HSE06 gives Fe substituting for Mn (Fe_Mn) in KMnF3 (potassium manganese fluoride) [Pnma] (1 in 8) (remark: not the ground state) a substitution energy E_sub of 0.96 eV.